DFT results

r2SCAN predicts that monoclinic Ti2WHfO8 (Pm) (uniaxial [100] strain of -4.5%) has a distance from tungsten to the furthest atom in its first coordination sphere of 2.037 Å and a mean lateral strain ε_lat of 1.656 %.
PBE predicts that monoclinic AgW4Ta3 (Pm) (uniaxial [010] strain of +1%) has a distance from tungsten to the furthest atom in its first coordination sphere of 3.343 Å and a mean lateral strain ε_lat of -0.318 %.
rVV10 predicts that WRe3O12 (Pmm2) has a distance from tungsten to the furthest atom in its first coordination sphere of 1.980 Å.
r2SCAN gives monoclinic Ti3WO8 (C2/m) (+1% biaxial strain parallel to (001)) a distance from tungsten to the furthest atom in its first coordination sphere of 1.996 Å and an ε⊥ (normal to the (001) plane) of -1.301 %.
r2SCAN gives monoclinic W2NbTa2C5 (C2/m) (uniaxial [001] strain of +1.5%) a distance from tungsten to the furthest atom in its first coordination sphere of 2.325 Å and a mean lateral strain ε_lat of -0.444 %.
PBE+D3(BJ) gives orthorhombic Mo2WTaSe8 (Pmm2) (+2% biaxial strain parallel to (010)) a distance from tungsten to the furthest atom in its first coordination sphere of 2.554 Å and an ε⊥ (normal to the (010) plane) of -0.695 %.
PBEsol predicts that orthorhombic W2MoS9 (Cmmm) (P = 3 GPa) has a distance from tungsten to the furthest atom in its first coordination sphere of 2.316 Å and a volume strain εV of -3.743 %.
PBE predicts that monoclinic Ru5W2Ta3 (P2/m) (P = 12 GPa) has a distance from tungsten to the furthest atom in its first coordination sphere of 2.956 Å and a volume strain εV of -4.030 %.
PBE+D3(BJ) predicts that monoclinic WTaSe4 (C2/m) (+3% biaxial strain parallel to (100)) has a distance from tungsten to the furthest atom in its first coordination sphere of 2.571 Å and an ε⊥ (normal to the (100) plane) of -0.915 %.
PBEsol predicts that a sheet of WVSe2Te2 (+6% uniaxial strain along a shortest lattice vector) (remark: doubtful) has a distance from tungsten to the furthest atom in its first coordination sphere of 2.821 Å.
PBE gives monoclinic W2As3 (C2/m) (uniaxial [100] strain of +1.6%) a distance from tungsten to the furthest atom in its first coordination sphere of 2.899 Å and a mean lateral strain ε_lat of -0.504 %.
r2SCAN predicts that orthorhombic WVC2 (Pmm2) (-3% biaxial strain parallel to (001)) has a distance from tungsten to the furthest atom in its first coordination sphere of 2.160 Å and an ε⊥ (normal to the (001) plane) of 2.040 %.
r2SCAN predicts that monoclinic Mo3W2Nb (C2/m) (-1.6% biaxial strain parallel to (010)) has a distance from tungsten to the furthest atom in its first coordination sphere of 2.778 Å and an ε⊥ (normal to the (010) plane) of 1.377 %.
PBEsol gives monoclinic Nb2TiWO8 (Pm) (uniaxial [001] strain of -0.5%) a distance from tungsten to the furthest atom in its first coordination sphere of 2.046 Å and a mean lateral strain ε_lat of 0.206 %.
PBEsol gives orthorhombic WNbO4 (Cmmm) (+1.2% biaxial strain parallel to (001)) a distance from tungsten to the furthest atom in its first coordination sphere of 2.040 Å and an ε⊥ (normal to the (001) plane) of -0.858 %.
PBEsol gives orthorhombic ReWO6 (Pmma) (uniaxial [100] strain of +2%) a distance from tungsten to the furthest atom in its first coordination sphere of 1.920 Å and a mean lateral strain ε_lat of -0.687 %.